According to rev-vdW-DF2, the reaction Mo(CH2CHCH2)Cp(CO)2* → Mo(CH2CCH2)Cp(CO)2* + H* on Mo(321) precovered with 10.8 O per nm² (lateral cell area: 1.67 nm²) (remark: this method missed its lab check on clean surfaces' barriers; the clean surface was searched harder than the layer; it binds differently on the clean surface) has a transition-state destabilization relative to the clean surface, both energies referenced to the gas (positive = less stable) of 5.30 eV.